Computed values

crystal	system	functional	remark	result
hydrogen-terminated silicon (110) with one Si-H bond per top-layer atom	etch step (*Si)(*SiH)SiF2 + HCl(g) → (*Si)SiClF2 + *SiH2 (HCl breaking the Si-Si chain bond; once the site has reacted with 1 HF), simulation cell of 1.25 nm²	HSE06-D3(BJ)//r2SCAN+rVV10 with a ωB97M-V cluster correction	not checked against measurements	binding energy of the reactant to the surface (negative if bound) -0.19 eV; relative energy of the product (separated reactants = 0) -0.04 eV
low-cristobalite SiO2(101) with 4.9 single silanol groups per square nanometre	reaction O-MoOCl3* + H2O → O-MoOCl2(OH)* + HCl (co-reactant's ligand exchange; following O-H* + MoOCl4 → O-MoOCl3* + HCl; the grafted Mo is bonded to one O of the surface), A = 1.63 nm² per surface cell	rev-vdW-DF2//r2SCAN+rVV10	not checked against measurements	binding energy before reaction (negative if bound) -0.84 eV; overall reaction energy, from separated reactants to separated products 0.19 eV; energy change from the separated reactants to the separated products, at the energetically preferred site found -0.11 eV; ΔE_rxn from the separated reactants to the adsorbed products, prior to desorption -0.33 eV; product desorption energy 0.52 eV